We ran harmonic transition-state theory on optB88-vdW//rev-vdW-DF2 on the Langmuir–Hinshelwood step MoF<sub>6</sub>* + AlH<sub>2</sub>* → MoF<sub>5</sub>* + AlH<sub>2</sub>F* on Mo(110) (remark: the same calculation in rev-vdW-DF2 missed its lab check on barriers; an adsorbed state has a lower form, perhaps behind a barrier; a lower path, on which other bonds change too, may exist; only an estimate, as no saddle converged) and found that its log10 of the forward rate constant in s⁻¹ at 200 °C, per site at unit coverages is 10.0, its log10 of the forward rate constant in s⁻¹ at 300 °C, per site at unit coverages is 10.4 and its log10 of the forward rate constant in s⁻¹ at 400 °C, per site at unit coverages is 10.6.

We ran harmonic transition-state theory on r²SCAN+rVV10//rev-vdW-DF2 on the reaction Ru(CH3)Cp(CO)2* + O* → Ru(CH3)(CO)2* + cyclo[CH(O)CHCHCHCH]* on Ru(0001) (remark: the same calculation in rev-vdW-DF2 missed its lab check on barriers; only an estimate, as no saddle converged) and found that its log10 of the forward rate constant in s⁻¹ at 200 °C, per site at unit coverages is -6.9, its log10 of the forward rate constant in s⁻¹ at 300 °C, per site at unit coverages is -3.3, its log10 of the forward rate constant in s⁻¹ at 400 °C, per site at unit coverages is -0.7 and its log10 of the reverse rate constant in s⁻¹ at 300 °C, per site at unit coverages is 0.6.